Calculated properties

r²SCAN+rVV10 gives Mn₄ZnGaC₂ [P6̄m2] a density of states within about 0.4 eV of the Fermi level of 0.368 states/eV per atom, a spin polarisation near the Fermi level of -28.52 % and a largest spin moment on one atom of 2.528 μB.
SOGGA11 predicts that the point defect Pd_Ag (8-fold site) in Mg₃Ag₃Zn₂ [P1̄] (on 1 of 12 sublattice sites) has a density of states within about 0.4 eV of the Fermi level of 0.271 states/eV per atom.
vdW-DF3-opt2 predicts that LaPt₂ZnSi [P4/nmm] has a density of states within about 0.4 eV of the Fermi level of 0.673 states/eV per atom.
BEEF-vdW gives MoSe₃ [Cmcm] a density of states within about 0.4 eV of the Fermi level of 0.595 states/eV per atom.
HSE12s predicts that the point defect W_Hf in HfTa₅C₆ [P3̄m1] (on 1 of 4 sublattice sites) has a density of states within about 0.4 eV of the Fermi level of 0.245 states/eV per atom.
HSE03 gives the point defect Ca_Au (next to 10 Au and 2 Sn) in ζ′-Au₅Sn (on 1 of 20 sublattice sites) a density of states within about 0.4 eV of the Fermi level of 0.255 states/eV per atom.
DFT-LDA predicts that a neutral Sc vacancy in Sc4TiAl3 [P4/mmm] (32-atom cell) has a density of states within about 0.4 eV of the Fermi level of 0.928 states/eV per atom, a spin polarisation near the Fermi level of 9.23 %, a net spin moment of the cell of 9.463 μB and a largest spin moment on one atom of 1.552 μB.
optB88-vdW gives the point defect Y_La (4-fold site) in La₅Ru₂Sn [Fmmm] (on 1 of 20 sublattice sites) a density of states within about 0.4 eV of the Fermi level of 0.869 states/eV per atom.
DFT (PBEsol) predicts that the point defect Fe_Ir (4-fold site) in Ca₂Ir₃PtSi₄ [C222] (on 1 of 9 sublattice sites) has a density of states within about 0.4 eV of the Fermi level of 0.482 states/eV per atom.
OFR2 gives Re substituting for Si in TaSi2 [P3112] (1 in 18) a density of states within about 0.4 eV of the Fermi level of 0.359 states/eV per atom.
mBEEF gives the point defect Sn_Ga (site 1 of 3) in La₂Rh₃PdGa₄ [C222] (on 1 of 12 sublattice sites) a density of states within about 0.4 eV of the Fermi level of 0.591 states/eV per atom.
r2SCAN meta-GGA gives neutral antisite vanadium on the Sc sublattice in ScVF₆ [Fm3̄m] (32-site supercell) (remark: doubtful: the cells may be in different spin or electronic states, so their differences needn't come from the stated change) a density of states within about 0.4 eV of the Fermi level of 0.434 states/eV per atom.
mBEEF predicts that the point defect Hg_Al in B2 PdAl [Pm3̄m] (on 1 of 16 sublattice sites) has a density of states within about 0.4 eV of the Fermi level of 0.310 states/eV per atom.
DFT (PBEsol) predicts that the neutral point defect Ge_Al (site 1 of 3) in Al₅Ge [Cmmm] (36-site supercell) has a density of states within about 0.4 eV of the Fermi level of 0.402 states/eV per atom.
optPBE-vdW predicts that CoB [Pnma] has a density of states within about 0.4 eV of the Fermi level of 0.463 states/eV per atom.
DFT (PBEsol) gives the neutral point defect V_Ir in IrB₃ [P6̄m2] (72-site supercell) a density of states within about 0.4 eV of the Fermi level of 0.382 states/eV per atom.
DFT (PBEsol) predicts that the neutral point defect Ti_La in BaLaTi₂O₅ [P4/mmm] (36-site supercell) has a density of states within about 0.4 eV of the Fermi level of 0.406 states/eV per atom.
rSCAN predicts that Ta₃Ir₄Al [P4/mmm] has a density of states within about 0.4 eV of the Fermi level of 0.581 states/eV per atom.
DFT (PBEsol) predicts that a neutral Te vacancy (next to 1 Cu and 2 Pt) in PtCuTe4 [P2/m] (48-atom cell) has a density of states within about 0.4 eV of the Fermi level of 0.517 states/eV per atom.
r2SCAN meta-GGA gives Ru₄Cu₃Al₇ [P4/mmm] a density of states within about 0.4 eV of the Fermi level of 0.322 states/eV per atom.
r2SCAN meta-GGA predicts that the point defect Si_Al (site 3 of 7) in CuAl₃ [P3̄m1] (with 2.08% silicon) has a density of states within about 0.4 eV of the Fermi level of 0.334 states/eV per atom.
MS1 predicts that HfZr₂S₃Te₃ [P1] has a density of states within about 0.4 eV of the Fermi level of 0.177 states/eV per atom.
DFT (PBEsol) predicts that MoReS2Te2 [Imm2] has a density of states within about 0.4 eV of the Fermi level of 0.426 states/eV per atom.
DFT (PBEsol) predicts that W₂Mo₉ [C2/m] has a density of states within about 0.4 eV of the Fermi level of 0.621 states/eV per atom.